r²SCAN predicts that TiPtZn in P6₃/mmc, no. 194 has a mean atomic volume of 14.8 Å³ per atom. r²SCAN gives BaYAgO₃ in P2₁/m, no. 11 an Ag–O nearest-neighbor distance of 2.05 Å, an Y–O nearest-neighbor distance of 2.19 Å and a Ba–O nearest-neighbor distance of 2.51 Å. r2SCAN+rVV10 predicts that C₁₀H₂₁NO₃ in P2₁, no. 4 has an E_above_hull of 155 meV atom⁻¹, an E_coh of 4.26 eV per atom and a density ρ of 1.30 g/cm^3. r²SCAN gives MgPd₆As in P4/mmm, no. 123 a mean atomic volume of 15.1 Å³ per atom. r2SCAN+U shifted to the HSE06 gap gives BaMn₂Ti₂O₇ in Imm2, no. 44 a direct absorption onset at α = 1 μm⁻¹ of 3.49 eV, a theoretical optical absorption onset relative to Eg of 0.48 eV, a direct absorption onset at α = 10 μm⁻¹ of 3.98 eV, a direct contribution to the absorption coefficient at 589 nm of 0.00 per μm and an ideal PCE at 0.5 μm absorber thickness (direct transitions only) of 1.1 %. r²SCAN gives CoCr₂Te₄ in C2/m, no. 12 a magnitude of the spin contribution to the cobalt magnetic moment in the presence of SOC of 1.55 μB, a magnitude of the spin contribution to the chromium magnetic moment in the presence of SOC of 3.22 μB, a magnitude of the spin contribution to the tellurium magnetic moment in the presence of SOC of 0.16 μB and a total spin mag. moment incl. SO coupling of 7.52 μB per formula unit. r²SCAN gives Li₂UPuN₄ in I-4m2, no. 119 a U–N nearest-neighbor distance of 2.19 Å, a Li–N nearest-neighbor distance of 2.21 Å and a Pu–N nearest-neighbor distance of 2.26 Å. r²SCAN predicts that Y₄Ni₁₁In₂₀ in C2/m, no. 12 has an interband imaginary permittivity ε″ at 0.5 eV of 75, an interband imaginary permittivity ε″ at 0.75 eV of 46, an interband imaginary permittivity ε″ at 1 eV of 35, an interband imaginary permittivity ε″ at 1.25 eV of 26, an interband imaginary permittivity ε″ at 1.5 eV of 24 and an interband imaginary permittivity ε″ at 2 eV of 20. r2SCAN+U gives BaCu₂CdF₈ in I422, no. 97 a net spin moment of 0.00 μB per atom. r2SCAN+rVV10 gives C₄₄H₃₀N₄ in P-1, no. 2 a H–N nearest-neighbor distance of 1.01 Å, a C–H nearest-neighbor distance of 1.08 Å, a NN C–C separation of 1.35 Å and a C–N nearest-neighbor distance of 1.36 Å. r²SCAN gives Hf₂NbSn in P4/mmm, no. 123 an elastic constant C11 of 170 GPa, an elastic constant C12 of 121 GPa, an elastic constant C13 of 88.6 GPa, an elastic constant C33 of 194 GPa, an elastic constant C44 of 77.2 GPa and an elastic constant C66 of 67.3 GPa. r²SCAN gives Ba2Cu3GaSn4 in P-4m2 a Fermi-level density of states of 0.38 per eV per atom.